Computed values

Pb$_{4}$TiGe$_{3}$O$_{12}$ in R3m, rhombohedral was studied in r2SCAN with the gap of HSE06, with independent particles, where its n$_{max}$ at 532 nm equals 2.79.